Computed values

Crystal; System; Method; Remark; Result
amorphous-like RuO2 layer on Ru(0001) with 3.8 surface OH per nm² (modelling Ru's native oxide); "reaction O-H* + Ru(EtCp)2 → O-Ru(EtCp)* + EtCpH (Ru(EtCp)2 = bis(ethylcyclopentadienyl)ruthenium) at a full inhibitor layer of pyridine (bound by pyridine → pyridine*; 1.9 per nm²), less one molecule per cell,, surface cell area 1.57 nm²"; r2SCAN+rVV10; one patch of a glass that a learned potential made; "dTS(H–C), reacting atoms 1.27 Å; dTS(Ru–O), reacting atoms 1.99 Å; dTS(O–H), reacting atoms 1.32 Å; TS Ru–C distance (reacting, shortest of 5) 2.28 Å; longest of the 5 reacting Ru–C distances at the transition state 3.69 Å"
a-SiO2 (4.1 OH/nm²); "reaction O-H* + AlHMe2 → O-AlHMe* + CH4 (AlHMe2 = hydridodimethylaluminium) at a full inhibitor layer of (dimethylamino)trimethylsilane (bound by SiMe3(NMe2) + H* → SiC3H9* + C2H7N; 2.8 per nm²), surface cell area 1.45 nm²"; r2SCAN+rVV10; "one patch of a glass that a learned potential made; the slab has a lower form"; "dTS(H–C), reacting atoms 1.46 Å; dTS(Al–O), reacting atoms 2.83 Å; dTS(O–H), reacting atoms 1.19 Å; dTS(Al–C), reacting atoms 2.04 Å"
wurtzite CoO(0001) with 5.7 bridging OH per nm² (a model of cobalt's native oxide); "reaction O-H* + Ru(EtCp)2 → O-Ru(EtCp)* + EtCpH (Ru(EtCp)2 = bis(ethylcyclopentadienyl)ruthenium) at a full inhibitor layer of (dimethylamino)trimethylsilane (bound by SiMe3(NMe2) + H* → SiC3H9* + C2H7N; 2.8 per nm²), less one molecule per cell,, 1.40 nm² cell"; r2SCAN+rVV10; -; "dTS(H–C), reacting atoms 1.39 Å; dTS(Ru–O), reacting atoms 2.30 Å; dTS(O–H), reacting atoms 1.24 Å; TS Ru–C distance (reacting, shortest of 5) 2.36 Å; longest of the 5 reacting Ru–C distances at the transition state 3.56 Å"
a-Al2O3 (7.2 OH/nm²); "reaction O-H* + InCp → O-In* + CpH (InCp = (cyclopentadienyl)indium) at a full inhibitor layer of aniline (bound by aniline + OH* → C6H6N* + H2O; 4.5 per nm²), surface cell area 1.11 nm²"; r2SCAN+rVV10; "one patch of a glass that a learned potential made; the slab has a lower form"; "dTS(H–C), reacting atoms 1.47 Å; dTS(In–O), reacting atoms 3.14 Å; dTS(O–H), reacting atoms 1.18 Å; TS In–C distance (reacting, shortest of 5) 2.68 Å; longest of the 5 reacting In–C distances at the transition state 2.92 Å"